Calculated properties

a-InGaZnO4 (low density, 5.24 g/cc), In atom (bonded to 5 O; 3.50 Å from the defect) at interstitial H (charge +1; as a hydroxyl; nearest metals Zn at 2.4 Å, In at 2.6 Å, Zn at 2.6 Å, Zn at 2.8 Å and In at 2.9 Å) by r²SCAN (remark: not checked against measurements; a learned potential made the glass; without the cell's charged background, about 0.2 eV higher per unit of positive charge; with the core hole its sign may differ) => ΔE_B(In 1s, initial state) with respect to the pristine-film In average 0.13 eV, initial-state In 1s core-level binding energy shift relative to the same atom in the defect-free structure 0.11 eV
SiI2* dissociation to SiI* + I* on the NiSi(111) surface exposing both Ni and Si by rev-vdW-DF2 (remark: the saddle has no imaginary mode on a rigid slab; the surface itself rearranges; the barrier may be too low, as DFT didn't follow the whole path) => breaking I-Si bond distance at the TS 3.82 Å, net Bader charge of the adsorbate at the transition state -0.32 e, ZPE correction to E_a,fwd 0.00 eV
α-cristobalite SiO2(101) with 2.4 OSiMe3 and 2.4 OH per nm², band of the O-H stretch of weakly hydrogen-bonded OH bonded to Si (one mode per cell), 1.6 nm² cell by rev-vdW-DF2 (remark: not checked against measurements; one of several forms of this termination) => I_IR per cell (E ⊥ surface) 19 km/mol
tetragonal (P42/nmc) ZrO2 with Y on 12.5% of the cation sites, Ge on 6.25% of the cation sites and compensating vacancies on 3.12% of the O sites, stress-free, one quasi-random Zr26Y4Ge2O62 cell by r2SCAN+rVV10 (remark: not checked against measurements) => VRH bulk modulus 147 GPa, modulus of rigidity (Hill average) 39 GPa
W(110) (clean surface), reaction Ru(tmm)(CO)3 → Ru(tmm)(CO)3* (between the inhibitors; Ru(tmm)(CO)3 = tricarbonyl(trimethylenemethane)ruthenium) at a full inhibitor layer of butanal (bound by butanal → C4H7O* + ½ H2; 4.0 per nm²), less one molecule per cell,, surface cell area 1.48 nm² by optB88-vdW//r2SCAN+rVV10 (remark: not checked against measurements; the inhibitors move aside, over an unknown barrier; the top may be a constrained point on the way into the layer) => apparent barrier (transition state vs. separated reactants) 0.55 eV, activation barrier relative to the adsorbed state 1.57 eV
tungsten adatom defect on an unsupported 2H-WS2 monolayer with 2% in-plane biaxial tensile strain by r2SCAN+rVV10 (remark: the same atoms are lower as another defect; not checked against measurements) => neutral defect formation energy referenced to bcc W 6.02 eV, formation energy in charge state 0 with the chemical potentials at the W-rich limit 6.02 eV, formation energy in charge state 0 with the chemical potentials at the S-rich limit 8.53 eV
amorphous In-Ga-Zn-O (In:Ga:Zn = 1:4:1), O atom (bonded to 1 In and 3 Ga; 2.82 Å from the defect) at an O vacancy holding two H (charge 0; as two H on metals; the missing O was bonded to 1 In and 2 Ga; nearest metals Ga at 2.1 Å, Ga at 2.4 Å, In at 2.5 Å, Ga at 2.9 Å and Ga at 3.3 Å) by HSE06 on r2SCAN geometries (remark: such values missed their lab check; a learned potential made the glass; the sign means little, as η is near 1) => nuclear quadrupole coupling constant C_Q of ¹⁷O 2.61 MHz
Pca2_1 HfO2 (011) slab in vacuum (8 cation layers), 37 Å² surface cell with 1 N on the positive face and 1 F on the negative, each in place of one O, polar along [001] by HSE06 on r2SCAN+rVV10 geometries (remark: not checked against measurements; the k-mesh can miss a band edge) => electron affinity (EA) based on the bulk conduction band edge, on the face with positive polarisation charge 0.99 eV, depth of the bulk conduction band minimum below the vacuum level of the negative polar face 1.14 eV
(2×1)-reconstructed Si0.5Ge0.5(100) surface with each dimer atom terminated by one chlorine atom, etch step (*Ge)(*Si)GeCl2 + Cl2(g) → (*Ge)GeCl3 + *SiCl (Cl2 breaking the Ge-Si back bond; once the site has reacted with 1 Cl2), at the Ge that starts bonded to Cl at 2.18, Cl at 2.27, Si at 2.44 and Ge at 2.52 Å, whose 2.44 Å bond breaks, 1.22 nm² cell by RPBE//r2SCAN+rVV10 (remark: not checked against measurements; includes the strain of a crowded layer; one random arrangement of the alloy) => energy of the product state with respect to the non-interacting reactants -1.31 eV
[MoCl5(H2O)] + Cl⁻ = [MoCl6]⁻ + H2O in water by r2SCAN-D4/SMD//B3LYP-D4 with 12 explicit outer waters (remark: the same calculation in ωB97M-V/SMD missed its lab check; the method's mean absolute error on like measurements is 1.9 log units; a species often fell apart among outer waters) => common logarithm of the equilibrium binding constant at 25 °C -6.2
gas-phase oxidative addition Ir(EtCp)(CO) + H2 → IrH2(EtCp)(CO) by ωB97X-D3(BJ) => entropy of reaction at 298 K and 1 bar -139.4 J/(mol K), ZPE contribution to the enthalpy of reaction 21.5 kJ mol⁻¹
aqueous Si-O bond rupture in the Si(NH2)(OH)2-OSiH3 cluster model of Si oxynitride with OH⁻ as the etching species, associative pathway, 3 additional explicit waters, etchant concentration 1 mol/L by PBE0-D3(BJ)/SMD//B3LYP-D4 (remark: this method missed its lab check; the change with temperature is unreliable) => log10(k_Eyring/s⁻¹) per bond at 80 °C with 1 mol/L etchant 5.1
unimolecular decomposition of PtH⁻ to Pt and H⁻ in vacuum by ωB97M-V//ωB97X-D3(BJ) (remark: not checked against measurements; unsure, as CCSD(T) disagrees; includes a large, rough spin-orbit shift; a ground state's spin is unsure) => fragmentation energy at 0 K 3.76 eV
ZrO2, antipolar o-phase (Pbca), Ge on 6.25% of cation sites, 3.12% of O sites vacant and uncompensated, zero pressure, one Zr30Ge2O62 SQS by GGA-PBEsol (remark: not checked against measurements) => energy difference from the polar Pca2_1 phase, E − E(Pca2_1) -5.0 meV per formula unit
H/Si(110) surface, H-covered everywhere but the reaction site, reaction P(SiH3)3(g) → P(SiH3)2* + SiH3* (dissociative adsorption) at two bonded surface atoms (bare Si and bare Si), 1.25 nm² supercell by transition-state theory on HSE06-D3(BJ)//r2SCAN+rVV10 with a CCSD(T) cluster correction (remark: r2SCAN+rVV10 missed its lab check on barriers) => log10 of the surface reaction rate constant in s⁻¹, starting from the adsorbed state, at 400 °C 11.1, log10 of the surface reaction rate constant in s⁻¹, starting from the adsorbed state, at 600 °C 11.5, log10 of the surface reaction rate constant in s⁻¹, starting from the adsorbed state, at 800 °C 11.7, log10 of the surface reaction rate constant in s⁻¹, starting from the adsorbed state, at 1000 °C 11.9
adsorbate-free Mo(110) surface, ordered monolayer of the phosphonic acid C8H19O3P (R-PO(OH)2 → RPO3* + H2, R = octyl), molecules packed at 4.77 per nm², 1 to a cell by BEEF-vdW on rev-vdW-DF2 geometries (remark: this kind of calculation missed its lab check; such changes were mostly too negative) => Φ_coated − Φ_uncoated -1.10 eV
the gas-phase reaction GaHI2 → GaHI + I by PBE0-D3(BJ) => r(Ga-I), leaving ligand, reactant geometry 2.469 Å, summed Wiberg-Mayer bond order to the departing ligand 1.14, relaxed force constant (1/compliance constant) of the scissile bond 170 N/m, QTAIM charge of the leaving ligand in the reactant -0.41 e, electronic bond dissociation energy without fragment relaxation 328 kJ mol⁻¹
gas-phase dissociation AlBr3(NCMe) → AlBr3 + MeCN, NCMe: acetonitrile by PBE0-D3(BJ)//ωB97X-D3(BJ) (remark: not checked against measurements) => bond dissociation energy at 0 K 1.22 eV
layered hexagonal (held flat) GaN with Zn on 16.7% of the cation sites and Nb on 8.33% of the cation sites, stress-free, one quasi-random Ga36Zn8Nb4N48 cell by HSE06 on r2SCAN+rVV10 geometries (remark: not checked against measurements) => VBO vs. wurtzite phase, anion-site alignment 0.05 eV, conduction-band offset relative to the wurtzite phase, aligned at the anions -0.31 eV
H2F3⁻-induced splitting of Si(GeH3)(OH)2-GeH3 (SiGe model cluster) at its Si–Ge bond under aqueous conditions, associative pathway, 3 additional explicit waters, etchant concentration 1 mol/L by r2SCAN-D4/SMD//B3LYP-D4 (remark: this method missed its lab check) => G_rel of the reactant complex (RC) at 25 °C, with the infinitely separated reactants set to zero 3.6 kJ mol⁻¹, ΔG_TS1 referenced to the separate reactants (Si–F bond making and H transfer, T = 25 °C) 44.3 kJ mol⁻¹, Gibbs free energy of the first intermediate (adduct) relative to the separated reactants at 25 °C 19.4 kJ mol⁻¹, TS2 free energy vs. free reactants (2 H transfers, 25 °C) 27.1 kJ mol⁻¹, G(INT2, adduct) − G(separated reactants) at 25 °C 29.7 kJ mol⁻¹, free energy at 25 °C of the third activated complex (cleavage of the Si-Ge bond) with the separated reactants taken as zero 27.5 kJ mol⁻¹
lanthanum and tantalum co-doped tetragonal-phase ZrO2 (P42/nmc), at 6.25% and 6.25% of cation sites, respectively, zero pressure, one Zr28La2Ta2O64 SQS by HSE06 on r2SCAN+rVV10 geometries (remark: not checked against measurements) => HOMO energy relative to the polar Pca2_1 phase, anion-aligned -0.14 eV, lowest unoccupied level relative to that of the polar Pca21 phase, aligned at the anions 0.10 eV
surface reaction Rh(CH3C(O)CHC(CH2)O)(C2H4)2* = Rh(C2H4)2* + CH3C(O)CHC(CH2)O* at Rh(211) by harmonic transition-state theory on rev-vdW-DF2 (remark: this method missed its lab check on barriers; a pose with a barely broken bond is lower) => lg(k_rev/s⁻¹) at 300 °C, site-normalised, unit coverages 3.3
CH on S's site in free-standing monolayer 2H-MoS2 by rev-vdW-DF2 => stable charge state at midgap Fermi level -1 e
BaNi2P4 in Immm, r²SCAN geometry, a < b < c setting by r2SCAN + spin-orbit coupling + Boltzmann transport with a constant mean free path (remark: the same calculation in r2SCAN missed its lab check) => ordinary low-field Hall coefficient R_H for B ∥ a at 295 K (negative for electrons) 3.25 ×10⁻¹⁰ m³/C, ordinary R_H at 295 K (H ∥ b, low-field limit, negative if electron-like) 7.02 ×10⁻¹⁰ m³/C, R_H (ordinary, B → 0, B ∥ c, T = 295 K, negative if electron-like) 2.92 ×10⁻¹⁰ m³/C, ordinary R_H at 295 K (low-field limit, directional average, negative if electron-like) 4.40 ×10⁻¹⁰ m³/C
Pca2₁ ZrO2 with 6.25% Si on the cation sites, biaxially strained (-3%) (001) film, single Zr30Si2O64 SQS, coherent polarization reversal, O-crossing path through Pbcm (cation planes traversed) by LDA (remark: not checked against measurements) => barrier height for polarization switching 111.8 meV per formula unit, end-point energy difference of the switching path (final minus initial) at fixed dopant arrangement 0.4 meV per formula unit, P_s = ΔP/2 along the c axis 72.5 μC/cm²
amorphous Ga-Zn oxide (Ga:Zn = 2:1), Zn atom (neighbours O at 1.95, 1.96, 1.97, 2.11 and 2.50 Å; nearest metal Zn at 2.90 Å; 4.11 Å from the defect) at an O vacancy (charge +1; the missing O was bonded to 2 Ga and 2 Zn; nearest metals Ga at 1.8 Å, Zn at 2.1 Å, Ga at 2.4 Å, Zn at 2.5 Å and Ga at 3.4 Å) by r²SCAN (remark: not checked against measurements; a learned potential made the glass; the isotropic part lacks core polarization; this form is never the stable one in HSE06) => ⁶⁷Zn isotropic hyperfine parameter A_iso 14.4 MHz, ⁶⁷Zn hyperfine principal value (smallest in magnitude) 13.5 MHz, zinc-67 principal hyperfine parameter A of intermediate magnitude 13.8 MHz, ⁶⁷Zn hyperfine tensor eigenvalue of greatest magnitude 15.8 MHz
monocation [Ru(C2H3O2)(OH)(H2O)4]⁺ in water solution, octahedral, doublet, ligand bound by 1 carboxyl O; ligand, in any protonation state: acetate by ωB97M-V/SMD//B3LYP-D4 with no outer waters (remark: a structure keeps a stray imaginary mode) => Ru–ligand Wiberg bond order (carboxyl O donor) 0.47, Wiberg index W_Ru–OH 0.77, lowest Wiberg index between ruthenium and an aqua ligand 0.27, largest Wiberg index between ruthenium and any aqua ligand 0.35
bare Ru(0001) slab, C atom (in C5H16NSi2; bonded to 3 H and Si; one of 5 alike) of reacted SiMe3(NHSiMe3) (split into C5H16NSi2 (on Ru) and CH3 (on Ru)), at a coverage of 0.99/nm² by r2SCAN ΔSCF on r2SCAN+rVV10 geometries (remark: not checked against measurements; other products may be lower) => core-level C 1s binding-energy shift (relative to C bonded to 3 H and Si in gaseous SiMe3(NHSiMe3), after adding the adsorbate-free surface's work function) -0.48 eV, initial-state part of the C 1s shift (relative to C bonded to 3 H and Si in gaseous SiMe3(NHSiMe3), after adding the adsorbate-free surface's work function) 1.57 eV, final-state (screening) part of the C 1s shift (relative to C bonded to 3 H and Si in gaseous SiMe3(NHSiMe3), after adding the adsorbate-free surface's work function) -2.05 eV
4H-SiC, Ge diffusing interstitially, path: the lowest for long-range travel within one plane, charge 0 by HSE06 (remark: not checked against measurements) => diffusion barrier 1.89 eV
Si2H6 on a clean germanium (100) surface, p(2×2) reconstruction with asymmetric (buckled) dimers, coverage 0.78 per nm², reacted: split into 2 × SiH3 (on Ge), 1 Si-Si bond opened by RPBE-D3//r2SCAN+rVV10 (remark: the same calculation in r2SCAN+rVV10 missed its lab check; other products may be lower) => reactive adsorption energy from the gas (negative if exothermic) -1.52 eV
cubic (zinc blende) AlN with 4.17% cation substitution by Mg and 4.17% anion substitution by O, zero pressure, one Al46Mg2N46O2 SQS by GGA-PBEsol (remark: not checked against measurements) => a lattice parameter 4.386 Å
H_i near the a-Al2O3/a-In3GaZn2O8 interface, depth of 0.2 Å in amorphous Al2O3 from interface 2, 1 O neighbor(s) in charge state +1, 1 Ga neighbor(s) in charge state -1 by HISS (remark: one site in one model; one charge is only metastable; the H stays a proton, with its electrons on the stack's own atoms; the same calculation in HSE06 missed its lab check) => thermodynamic charge-state transition energy (+1/0) measured from the valence band top of amorphous In3GaZn2O8 5.38 eV